transition-state theory on optB88-vdW//r2SCAN+rVV10 gives the reaction O-H* + MoF6 → O-MoF5* + HF at a full inhibitor layer of butylphosphonic acid (bound by BuPO3H2 + OH* → PC4H10O3* + H2O; 3.4 per nm²), less one molecule per cell, on amorphous SiO2 with 4.1×10¹⁴ OH/cm² (1.45 nm² cell, gas at 10 Pa) (remark: not checked against measurements; an unconfirmed saddle; one patch of a glass that a learned potential made; the separated products may be too high; the slab has a lower form; with estimated vibrations) a log10 of the net rate per site in s⁻¹ at 250 °C, ignoring competing reactions of -3.9, a log10 of the net rate per site in s⁻¹ at 400 °C, ignoring competing reactions of -3.2 and a log10 of the net rate per site in s⁻¹ at 550 °C, ignoring competing reactions of -2.8.